HSE06 hybrid DFT run on Ba2RuH6 (Fm-3m) finished: cell length a = 8.010 Å, mass density = 4.935 g/cm^3, avg. NN distance rNN = 1.975 Å
r2SCAN meta-GGA run on HfRh6Ga (No. 123) finished: cell length a = 5.483 Å, c-axis lattice parameter = 3.841 Å, mass density = 12.45 g/cm^3, avg. NN distance rNN = 2.691 Å